Calculated properties

- the gas-phase dissociative electron attachment e⁻ + Cu(dmae)2 → Cu(dmae)⁻ + dmae, dmae: 2-dimethylaminoethoxo: r2SCAN-D4//ωB97X-D3(BJ) (remark: not checked against measurements) thermodynamic threshold energy at 0 K 3.12 eV
- gas-phase dissociative electron attachment e⁻ + Zr(OMe)4(NHMe2) → Zr(OMe)3(NHMe2) + OCH3⁻: PBE0-D3(BJ)//ωB97X-D3(BJ) (remark: not checked against measurements) thermodynamic threshold energy at 0 K 3.23 eV
- gas-phase dissociative ionization e⁻ + Sb(OH)(OiPr)2 → Sb(OH)(OiPr)⁺ + OiPr + 2 e⁻: ωB97M-V//ωB97X-D3(BJ) (remark: not checked against measurements) thermodynamic threshold energy at 0 K 10.37 eV
- gas-phase ion-pair formation e⁻ + LaH(OiPr)2 → LaH(OiPr)⁺ + OiPr⁻ + e⁻: PBE0-D3(BJ)//ωB97X-D3(BJ) (remark: not checked against measurements) thermodynamic threshold energy at 0 K 8.11 eV
- gas-phase dissociative ionization e⁻ + V(NtBu)F3 → VF3 + NtBu⁺ (rearranged) + 2 e⁻: PBE0-D3(BJ)//ωB97X-D3(BJ) (remark: not checked against measurements; the double hybrid and the other functionals disagree) thermodynamic threshold energy at 0 K 9.43 eV
- the gas-phase dissociative electron attachment e⁻ + SeMe(NHtBu) → SeMe⁻ + NHtBu: PBE0-D3(BJ)//ωB97X-D3(BJ) (remark: not checked against measurements) thermodynamic threshold energy at 0 K 0.60 eV
- gas-phase dissociative electron attachment e⁻ + TeH(NHtBu) → TeH + NHtBu⁻: CCSD(T)//ωB97X-D3(BJ) (remark: not checked against measurements) thermodynamic threshold energy at 0 K 1.16 eV
- the gas-phase dissociative ionization e⁻ + AsMe2(NEtMe) → AsMe(NEtMe) + CH3⁺ + 2 e⁻: B2GP-PLYP-D3(BJ)//ωB97X-D3(BJ) (remark: not checked against measurements) thermodynamic threshold energy at 0 K 12.30 eV
- gas-phase ion-pair formation e⁻ + Nb(NMe2)2 → Nb(NMe2)⁻ + NMe2⁺ (rearranged) + e⁻: CCSD(T)//ωB97X-D3(BJ) (remark: not checked against measurements) thermodynamic threshold energy at 0 K 8.78 eV
- gas-phase dissociative ionization e⁻ + MnCp(CO)(PF3) → MnCp(PF3) + CO⁺ + 2 e⁻: ωB97M-V//ωB97X-D3(BJ) (remark: not checked against measurements; a ground state's spin is unsure) thermodynamic threshold energy at 0 K 15.31 eV
- gas-phase dissociative ionization e⁻ + Mo(NtBu)Me → MoMe⁺ + NtBu + 2 e⁻: CCSD(T)//ωB97X-D3(BJ) (remark: not checked against measurements; a large triples correction) thermodynamic threshold energy at 0 K 11.83 eV
- gas-phase electron-impact dissociative ionization MoF5(NiPr2) + e⁻ → F⁺ + MoF4(NiPr2) + 2e⁻: ωB97M-V//ωB97X-D3(BJ) (remark: not checked against measurements) thermodynamic threshold energy at 0 K 20.59 eV
- gas-phase dissociative electron attachment e⁻ + CoCp(py) → CoCp⁻ + pyridine, py: pyridine: B2GP-PLYP-D3(BJ)//ωB97X-D3(BJ) (remark: not checked against measurements; a structure keeps a stray imaginary mode) thermodynamic threshold energy at 0 K 0.81 eV
- gas-phase ion-pair formation e⁻ + ZnH(OSiMe3) → ZnH⁺ + OSiMe3⁻ + e⁻: CCSD(T)//ωB97X-D3(BJ) (remark: not checked against measurements) thermodynamic threshold energy at 0 K 9.64 eV
- gas-phase dissociative electron attachment e⁻ + MgCp(CF3) → MgCp + CF3⁻: r2SCAN-D4//ωB97X-D3(BJ) (remark: not checked against measurements) thermodynamic threshold energy at 0 K 1.18 eV
- the gas-phase dissociative ionization e⁻ + YCp2(SH) → YCp(SH)⁺ + Cp + 2 e⁻: r2SCAN-D4//ωB97X-D3(BJ) (remark: not checked against measurements) thermodynamic threshold energy at 0 K 9.91 eV
- gas-phase dissociative electron attachment e⁻ + PdF(acac) → Pd(acac) + F⁻, acac: acetylacetonato: PBE0-D3(BJ)//ωB97X-D3(BJ) (remark: not checked against measurements) thermodynamic threshold energy at 0 K 0.24 eV
- gas-phase ion-pair formation e⁻ + SbMe2Ph → SbMePh⁺ + CH3⁻ + e⁻: B2GP-PLYP-D3(BJ)//ωB97X-D3(BJ) (remark: not checked against measurements) thermodynamic threshold energy at 0 K 9.43 eV
- gas-phase dissociative electron attachment e⁻ + Mn(OH)(hfac) → Mn(OH) + hfac⁻, hfac: hexafluoroacetylacetonato: r2SCAN-D4//ωB97X-D3(BJ) (remark: not checked against measurements) thermodynamic threshold energy at 0 K 0.56 eV
- gas-phase ion-pair formation e⁻ + Rh(NMe2)3 → Rh(NMe2)2⁻ + NMe2⁺ (rearranged) + e⁻: PBE0-D3(BJ)//ωB97X-D3(BJ) (remark: not checked against measurements; a ground state's spin is unsure) thermodynamic threshold energy at 0 K 7.33 eV
- gas-phase dissociative ionization e⁻ + PH(NEt2)2 → PH(NEt2)⁺ + NEt2 + 2 e⁻: PBE0-D3(BJ)//ωB97X-D3(BJ) (remark: not checked against measurements) thermodynamic threshold energy at 0 K 9.23 eV
- gas-phase dissociative ionization e⁻ + CoH(iPr-amd) → Co(iPr-amd) + H⁺ + 2 e⁻, iPr-amd: N,N'-diisopropylacetamidinato: B2GP-PLYP-D3(BJ)//ωB97X-D3(BJ) (remark: not checked against measurements; spin-contaminated; an electronic state is unsure) thermodynamic threshold energy at 0 K 17.00 eV
- gas-phase ion-pair formation e⁻ + Mo(CO)(NH3) → Mo(NH3)⁻ (as loosely held pieces) + CO⁺ + e⁻: CCSD(T)//ωB97X-D3(BJ) (remark: not checked against measurements) thermodynamic threshold energy at 0 K 14.61 eV
- gas-phase ion-pair formation e⁻ + In(NMe2)2 → In(NMe2)⁻ + NMe2⁺ (rearranged) + e⁻: PBE0-D3(BJ)//ωB97X-D3(BJ) (remark: not checked against measurements) thermodynamic threshold energy at 0 K 6.25 eV